PBE+D3(BJ) run on Ga2TeSe [R3m], sheet, 4 layers (remark: doubtful) finished: E_vac − E_CBM = 3.87 eV